Computed values

ferroelectric Pca2_1 Hf$_{0.5}$Zr$_{0.5}$O$_{2}$(001) film sandwiched between O-terminated RuO$_{2}$(100) electrodes under short-circuit conditions, 8 cation planes thick, ordered alloy, rutile RuO2 strained to fit the film, abrupt single-domain model, polarization counted from cubic fluorite, with 1 O removed for each outermost cation at its top interface, polarized toward the top interface by LDA on r2SCAN+rVV10 geometries (remark: not checked against measurements; an electrode reconstructed; an energy is sensitive to spin; the reference film became distorted at an interface; includes any change in the interface's reconstruction) → relative formation energy ΔE$_{f}$ (stoichiometric interface as zero, O$_{2}$ reservoir at 0 K, uncorrected) 3.44 eV per O removed